We ran GGA-PBE on the (100) face of tetragonal intermetallic RuCuAl$_{4}$ [#97] (film 6.0 angstroms in thickness) and found that its work function is 4.27 eV.

When a neutral Bi-on-S antisite (next to 3 Bi, 2 In and 1 Sb) in a sheet of Bi2InSbS2Te4 (20-atom cell) is calculated with LDA (remark: doubtful), the work function is 5.03 eV.

Experimentally, TiSi2 (Fddd) has a work function of 3.95 eV. We ran GGA-PBEsol on the (001) surface of C54 TiSi2 [Fddd] (17.0 Å film) and found that its work function is 3.70 eV.

We ran r²SCAN on the (001) surface of rock-salt AlAs [Fm-3m] (5.2 Å film) and found that its work function is 5.14 eV.

When a freestanding sheet of trigonal ZrSeTe [#156] (2-layer) is calculated with PW91 (remark: doubtful), the work function is 4.87 eV.

We ran optB86b-vdW on the (001) face of monoclinic intermetallic LiAg$_{2}$ [#10] (film 20.2 angstroms in thickness) and found that its work function is 3.55 eV.

When a film, in (010) orientation, of platinum monogermanide (~7 Å thick) is calculated with GGA-PBEsol, the work function is 4.79 eV.

In experiments on NiSi2 (Fm-3m), the work function is 5.03 eV. We ran GGA-PBE on the (111) face of fluorite-type nickel disilicide (film 9.4 angstroms in thickness) and found that its work function is 4.53 eV.

When a sheet of TiSnW2S4Se4 is calculated with GGA-PBE, the work function is 5.61 eV.

When the (100) face of B27 titanium monosilicide (film 9.7 angstroms in thickness) is calculated with PW91, the work function is 2.69 eV.

We ran PBE+D3(BJ) on the (100) face of orthorhombic copper aluminum hydride (CuAlH$_{4}$) [#65] (film 11.8 angstroms in thickness) and found that its work function is 4.20 eV.

We ran GGA-PBE on the (010) face of orthorhombic intermetallic W$_{4}$Mo [#69] (film 9.0 angstroms in thickness) and found that its work function is 4.80 eV.

When a (010) film of CoCuSi2 (about 12 Å thick (on the ordered crystal's own axes)) is calculated with r²SCAN, the work function is 3.97 eV.

We ran GGA-PBE on the (001) face of monoclinic intermetallic Cu$_{3}$Al$_{2}$ [#12] (film 8.6 angstroms in thickness) and found that its work function is 4.30 eV.

We ran WC on the (101) surface of MnFe [P4/mmm] (5.9 Å film) (remark: doubtful) and found that its work function is 5.02 eV.

We ran GGA-PBEsol on the (100) face of orthorhombic magnesium copper phosphide (MgCuP) [#62] (film 12.9 angstroms in thickness) and found that its work function is 2.54 eV.

We ran GGA-PBEsol on the (11$\bar{2}$0) face of trigonal MnNiSeTe [#156] (film 7.8 angstroms in thickness) (remark: doubtful) and found that its work function is 4.82 eV.

When the (010) face of orthorhombic hafnium titanium carbide (Hf$_{2}$TiC$_{3}$) [#71] (film 9.0 angstroms in thickness) is calculated with WC, the work function is 4.06 eV.

We ran GGA-PBE on the (010) face of monoclinic platinum indium antimonide (Pt$_{4}$InSb) [#12] (film 5.9 angstroms in thickness) and found that its work function is 4.80 eV.

When the (11-20) surface of ZrWC [P3m1] (7.8 Å film) is calculated with GGA-PBEsol, the work function is 3.38 eV.

In experiments on Ag (Fm-3m), the work function is 4.74 eV. We ran vdW-DF-cx on the (0001) face of rhombohedral silver [#166] (film 4.7 angstroms in thickness) (remark: doubtful) and found that its work function is 4.67 eV.

When the (001) face of tetragonal intermetallic AgZr$_{2}$ [#139] (film 12.1 angstroms in thickness) is calculated with GGA-PBEsol, the work function is 3.84 eV.

When a sheet of HfSnS2Se2 [Pm] (2 layers) is calculated with optB88-vdW (remark: doubtful), the work function is 6.04 eV.

We ran GGA-PBEsol on the (001) face of FeSi-type ruthenium monosilicide [#198] (film 7.0 angstroms in thickness) and found that its work function is 4.80 eV.